crystal; space group; functional; average volume per atom [Å³/atom]
YAg₃Cl₆; R-3, #148; r2SCAN+rVV10; 24.6
Rb₂SrNpO₄; P2/m, #10; r2SCAN meta-GGA; 18.7
Tb₅DyN₆; C2/m, #12; r2SCAN meta-GGA; 14.9
Ti₅Ga₆; Immm, #71; r2SCAN meta-GGA; 16.0
CoNiB₂; Amm2, #38; r2SCAN meta-GGA; 7.8
K₂NaHgF₆; P2₁/c, #14; r2SCAN meta-GGA; 16.1
Li₃TmSc₂Se₆; C2/m, #12; r2SCAN meta-GGA; 21.2
HgVF6; R-3; r2SCAN meta-GGA; 14.0
Sr₂Zn₂Ga; C2/m, #12; r2SCAN meta-GGA; 26.6
Nb₄ZnSi; P4/mcc, #124; r2SCAN meta-GGA; 16.5
TbHoN₂; R-3m, #166; r2SCAN meta-GGA; 14.6
PtCuAu2; P4mm; r2SCAN meta-GGA; 15.4
Ba₂GaUO₆; Fm-3m, #225; r2SCAN+U; 14.4
AgMn₅I₁₂; C2/m, #12; r2SCAN+U+rVV10; 33.8
SrCeAlS₄; P2₁/m, #11; r2SCAN meta-GGA; 24.5
TlAg₂F₆; P2₁/c, #14; r2SCAN meta-GGA; 16.4